subsurface interstitial H under the Si-terminated C54-TiSi2(111) surface (axes a < b < c, 1.5 H atoms/nm², most stable site up to 2.15 Å deep) was studied in rev-vdW-DF2 (remark: the clean surface is partly reconstructed), where its signed vertical distance of H above the clean slab's top atoms equals -1.46 Å, its nearest-neighbor H–Si distance equals 1.77 Å, its nearest-neighbor H–Ti distance equals 1.83 Å and its QTAIM charge of H equals -0.63 e.
Within rev-vdW-DF2, the Al3Sc(111) slab with one H atom substituted at the Sc site 2.6 Å below its Al/Sc-terminated surface (H sits at the side of the vacancy, whose formation is included) (remark: metastable, as the impurity lies lower away from the site) is found to have a signed vertical distance of H above the clean slab's top atoms of -1.65 Å, a distance of H from the ideal lattice position of 2.03 Å, a nearest-neighbor H–Al distance of 1.88 Å, a nearest-neighbor H–Sc distance of 2.00 Å, a QTAIM charge of H of -0.93 e and a greatest distance moved by a host atom of 0.10 Å.
Within rev-vdW-DF2, the NiSi(111) slab with one H atom substituted at the Si site 2.5 Å below its Ni/Si-terminated surface (axes b < a < c, H sits at the side of the vacancy, whose formation is included) is found to have a signed vertical distance of H above the clean slab's top atoms of -3.00 Å, a distance of H from the ideal lattice position of 1.01 Å, a nearest-neighbor H–Ni distance of 1.66 Å, a QTAIM charge of H of -0.19 e and a greatest distance moved by a host atom of 0.57 Å.
an adatom of hydrogen on the NiSi2(111) surface terminated by silicon atoms (2.0 H atoms/nm², most stable site) was studied in rev-vdW-DF2, where its signed vertical distance of H above the clean slab's top atoms equals 1.52 Å, its nearest-neighbor H–Si distance equals 1.51 Å and its QTAIM charge of H equals -0.57 e.